Ga₂Te₂ICl [Cm] by r2SCAN+rVV10 shifted to the HSE06 gap -> refractive index at long wavelengths 2.38, electronic permittivity 5.68, refractive index at 589 nm 2.61, birefringence at long wavelengths 0.169, birefringence at 589 nm 0.314, onset of direct absorption at 1 per μm 2.11 eV
Zr(O₂)(SO₄) [Pnma] by r2SCAN shifted to the HSE06 gap -> refractive index at long wavelengths 1.70, electronic permittivity 2.89, refractive index at 589 nm 1.72, birefringence at long wavelengths 0.016, birefringence at 589 nm 0.020, Abbe number 48
BaCaSe₂ [P4/nmm] by r2SCAN+rVV10 shifted to the HSE06 gap -> refractive index at long wavelengths 2.23, electronic permittivity 4.96, refractive index at 589 nm 2.35, birefringence at long wavelengths 0.009, birefringence at 589 nm 0.013, onset of direct absorption at 1 per μm 2.95 eV
C₁₂H₁₄CdCl₄N₂ [P2₁/c] by r2SCAN+rVV10 shifted to the HSE06 gap -> refractive index at long wavelengths 1.80, electronic permittivity 3.26, refractive index at 589 nm 1.86, birefringence at long wavelengths 0.221, birefringence at 589 nm 0.273, Abbe number 20
PbYInCl6 [P-31c] by r2SCAN shifted to the HSE06 gap+SOC -> refractive index at long wavelengths 1.92, electronic permittivity 3.68, refractive index at 589 nm 1.99, birefringence at long wavelengths 0.053, birefringence at 589 nm 0.058, Abbe number 17
PbBi₆PtI₁₂ [R3̄] by r2SCAN+rVV10 shifted to the HSE06 gap -> refractive index at long wavelengths 2.90, electronic permittivity 8.39, refractive index at 589 nm 3.69, birefringence at long wavelengths 0.045, birefringence at 589 nm 0.263, onset of direct absorption at 1 per μm 2.10 eV
Tl₂ReOCl₅ [I4mm] by r2SCAN+rVV10 shifted to the HSE06 gap -> refractive index at long wavelengths 2.07, electronic permittivity 4.30, refractive index at 589 nm 2.15, birefringence at long wavelengths 0.080, birefringence at 589 nm 0.092, onset of direct absorption at 1 per μm 2.49 eV
Fr₂Pd₃S₄ [Fmmm] by r2SCAN+rVV10 shifted to the HSE06 gap -> refractive index at long wavelengths 2.50, electronic permittivity 6.27, refractive index at 589 nm 2.79, birefringence at long wavelengths 0.061, birefringence at 589 nm 0.037, onset of direct absorption at 1 per μm 2.51 eV
Ba₂YAg₅S₆ [C2/m] by r2SCAN shifted to the HSE06 gap -> refractive index at long wavelengths 2.49, electronic permittivity 6.22, refractive index at 589 nm 2.68, birefringence at long wavelengths 0.093, birefringence at 589 nm 0.101, onset of direct absorption at 1 per μm 2.51 eV
Sr3Bi2Se6 [R-3m] by r2SCAN shifted to the HSE06 gap+SOC -> refractive index at long wavelengths 3.15, electronic permittivity 9.93, refractive index at 589 nm 3.47, birefringence at long wavelengths 0.349, birefringence at 589 nm 0.170, onset of direct absorption at 1 per μm 0.70 eV
C₈H₂₄FeGe₄N₂S₁₀ [I4̄] by r2SCAN+rVV10 shifted to the HSE06 gap -> refractive index at long wavelengths 1.94, electronic permittivity 3.76, refractive index at 589 nm 2.00, birefringence at long wavelengths 0.027, birefringence at 589 nm 0.034, Abbe number 20
Ag₆RuF₁₂ [R3̄] by r2SCAN shifted to the HSE06 gap -> refractive index at long wavelengths 5.51, electronic permittivity 30.4, refractive index at 589 nm 1.29, birefringence at long wavelengths 3.772, birefringence at 589 nm 0.289, onset of direct absorption at 1 per μm 0.20 eV
C₁₀H₈O₈Zn [C2/c] by r2SCAN+rVV10 shifted to the HSE06 gap -> refractive index at long wavelengths 1.89, electronic permittivity 3.57, refractive index at 589 nm 2.06, birefringence at long wavelengths 0.331, birefringence at 589 nm 0.537, Abbe number 4.4
K2CrNp2S6 [C2/m] by r2SCAN+rVV10 shifted to the HSE06 gap -> refractive index at long wavelengths 2.50, electronic permittivity 6.23, refractive index at 589 nm 2.12, birefringence at long wavelengths 0.544, birefringence at 589 nm 0.915, onset of direct absorption at 1 per μm 1.46 eV
LiBiSe₂ [R3̄m] by r2SCAN shifted to the HSE06 gap -> refractive index at long wavelengths 3.38, electronic permittivity 11.4, refractive index at 589 nm 4.11, birefringence at long wavelengths 0.121, birefringence at 589 nm 0.333, onset of direct absorption at 1 per μm 2.02 eV
C₁₀H₈O₂ [P1̄] by r2SCAN+rVV10 shifted to the HSE06 gap -> refractive index at long wavelengths 1.81, electronic permittivity 3.28, refractive index at 589 nm 1.87, birefringence at long wavelengths 0.350, birefringence at 589 nm 0.420, Abbe number 17
vacancy-ordered double perovskite Rb₂TiCl₆ [Fm3̄m] by r2SCAN+rVV10 shifted to the HSE06 gap -> refractive index at long wavelengths 1.88, electronic permittivity 3.54, refractive index at 589 nm 1.96, Abbe number 14, onset of direct absorption at 1 per μm 3.61 eV, computed onset above band gap 0.15 eV
KTb(SeO₄)₂ [P3̄] by r2SCAN shifted to the HSE06 gap -> refractive index at long wavelengths 1.63, electronic permittivity 2.66, refractive index at 589 nm 1.65, birefringence at long wavelengths 0.033, birefringence at 589 nm 0.034, Abbe number 54
RaVS₃ [Cmc2₁] by r2SCAN shifted to the HSE06 gap -> refractive index at long wavelengths 2.63, electronic permittivity 6.92, refractive index at 589 nm 3.25, birefringence at long wavelengths 0.259, birefringence at 589 nm 0.700, onset of direct absorption at 1 per μm 2.00 eV
Sc₂(TeO₃)₃ [P6₃/m] by r2SCAN shifted to the HSE06 gap -> refractive index at long wavelengths 1.89, electronic permittivity 3.57, refractive index at 589 nm 1.93, birefringence at long wavelengths 0.054, birefringence at 589 nm 0.057, Abbe number 30
V₂O₃F₃ [P1] by r2SCAN+U shifted to the HSE06 gap -> refractive index at long wavelengths 2.08, electronic permittivity 4.34, refractive index at 589 nm 2.22, birefringence at long wavelengths 0.309, birefringence at 589 nm 0.375, onset of direct absorption at 1 per μm 2.66 eV
SrIn₂F₆ [C2/c] by r2SCAN shifted to the HSE06 gap -> refractive index at long wavelengths 1.56, electronic permittivity 2.42, refractive index at 589 nm 1.59, birefringence at long wavelengths 0.109, birefringence at 589 nm 0.140, Abbe number 22
Ba₂Zr₇O₁₆ [R3̄] by r2SCAN shifted to the HSE06 gap -> refractive index at long wavelengths 2.06, electronic permittivity 4.26, refractive index at 589 nm 2.10, birefringence at long wavelengths 0.057, birefringence at 589 nm 0.062, Abbe number 39
Eu(SH)Br [P6₃mc] by r2SCAN+rVV10 shifted to the HSE06 gap -> refractive index at long wavelengths 1.87, electronic permittivity 3.51, refractive index at 589 nm 1.95, birefringence at long wavelengths 0.088, birefringence at 589 nm 0.131, Abbe number 10
Na3Tb3ZrS8 [R-3m] by r2SCAN shifted to the HSE06 gap -> refractive index at long wavelengths 2.29, electronic permittivity 5.26, refractive index at 589 nm 2.44, birefringence at long wavelengths 0.177, birefringence at 589 nm 0.231, onset of direct absorption at 1 per μm 2.95 eV
Rb3Ho2TmTe6 [C2/m] by r2SCAN+rVV10 shifted to the HSE06 gap -> refractive index at long wavelengths 2.46, electronic permittivity 6.07, refractive index at 589 nm 2.73, birefringence at long wavelengths 0.145, birefringence at 589 nm 0.254, onset of direct absorption at 1 per μm 2.98 eV
Ba2BiCl [R-3m] by r2SCAN shifted to the HSE06 gap+SOC -> refractive index at long wavelengths 2.73, electronic permittivity 7.47, refractive index at 589 nm 2.98, birefringence at long wavelengths 0.052, birefringence at 589 nm 0.618, onset of direct absorption at 1 per μm 1.14 eV
K₃PmTb₂Te₆ [C2/m] by r2SCAN+rVV10 shifted to the HSE06 gap -> refractive index at long wavelengths 2.50, electronic permittivity 6.27, refractive index at 589 nm 2.82, birefringence at long wavelengths 0.180, birefringence at 589 nm 0.330, onset of direct absorption at 1 per μm 2.79 eV
Th(HSO₄)₂(SO₄) [P1̄] by r2SCAN shifted to the HSE06 gap -> refractive index at long wavelengths 1.62, electronic permittivity 2.62, refractive index at 589 nm 1.63, birefringence at long wavelengths 0.033, birefringence at 589 nm 0.035, Abbe number 71
CsCd₄As₃ [P4/mmm] by r2SCAN+rVV10 shifted to the HSE06 gap -> refractive index at long wavelengths 3.39, electronic permittivity 11.5, refractive index at 589 nm 3.87, birefringence at long wavelengths 0.012, birefringence at 589 nm 0.188, onset of direct absorption at 1 per μm 0.92 eV
SrMg30CrO32 [P4/mmm] by r2SCAN+U shifted to the HSE06 gap -> refractive index at long wavelengths 1.71, electronic permittivity 2.92, refractive index at 589 nm 1.73, birefringence at long wavelengths 0.005, birefringence at 589 nm 0.005, onset of direct absorption at 1 per μm 6.39 eV
Rb3Pb2PaO6 [P-3m1] by r2SCAN shifted to the HSE06 gap -> refractive index at long wavelengths 2.01, electronic permittivity 4.02, refractive index at 589 nm 2.08, birefringence at long wavelengths 0.037, birefringence at 589 nm 0.053, Abbe number 17